Computed values

BeHgZnTe3 (space group Cm), (010) surface, 4.3 Å film by r²SCAN → surface energy σ 0.21 J m⁻²
SnGeBi4Se8 (space group Cm), 2D form, 1 layer by r2SCAN+D3(BJ) (remark: doubtful) → EA 5.66 eV
(010)-oriented NbWGeSi3 surface (space group Amm2), 6.9 Å film by GGA-PBEsol → density of states N(E) averaged over approximately EF ± 0.2 eV 0.734 states/eV per atom
Mg2GeSiN4 (space group P21) by PET-OMat-S (machine-learned potential) → ΘD (elastic) 743.0 K
BiSbSe3 (space group R3m), sheet, 1 layer by r2SCAN+rVV10 → calculated energy gap 0.96 eV
CrB-type CaSi by WC → density of states N(E) averaged over approximately EF ± 0.2 eV 0.460 states/eV per atom, Fermi velocity averaged over the Fermi surface 3.738 10⁵ m/s
PbBrI (space group R3m), sheet, 2 layers by LDA (VWN) → calculated minimum direct energy gap 2.436 eV
La2O2Se (space group C2/m), neutral O vacancy, under +1% of biaxial strain in the (10-10) plane, 30-atom cell, from the pure elements by GGA-PBEsol → E_form 6.34 eV
GaVC2 (space group P3m1) by PET-OMAD-S (machine-learned potential) → cell volume per atom 11.7 Å³/atom
Au, thin (110)-oriented layer, about 13 Å thick, with Pt for the outermost Au by GGA-PBE → vacuum work function 5.13 eV
1T-TiSe2, 2D form, 2 layers by PBE+D3(BJ) → mean nearest-neighbor separation 2.543 angstrom, thickness d from the bottommost to the topmost atom 9.065 angstrom, avg. interlayer spacing 5.933 angstrom
Al4Se3S (space group Cm), S_i^0 defect, 32-atom cell, from the pure elements by r2SCAN+D3(BJ) → E_form -1.21 eV